DFT results

compound	theory	result
gas-phase addition WOF4 + SiH3N(CH3)2 → W(N(CH3)2)(SiH3O)F4	ωB97X-V	Hirshfeld charge on W in the product 0.88 e; Hirshfeld charge on Si in the product 0.42 e
gas-phase oxidative addition WCp2 + HBr → WHCp2Br	ωB97X-D3(BJ)	Hirshfeld charge on W in the product 0.25 e